{"formula": "rhombohedral Li1 O6 Sb1 Sr3", "sg": "No. 167", "case": "hole carriers", "xc": "HSE06 with spin–orbit coupling", "Seebeck coefficient at 900 K and a carrier concentration of 1e+18 cm⁻³ [μV K⁻¹]": 822, "Seebeck coefficient at 900 K and a carrier concentration of 1e+19 cm⁻³ [μV K⁻¹]": 624, "Seebeck coefficient at 900 K and a carrier concentration of 1e+20 cm⁻³ [μV K⁻¹]": 426, "Seebeck coefficient at 900 K and a carrier concentration of 1e+21 cm⁻³ [μV K⁻¹]": 231}